DFT results

We ran HSE06 on CaHgI2 (space group No. 166) and found that its calculated band gap is 4.2 eV.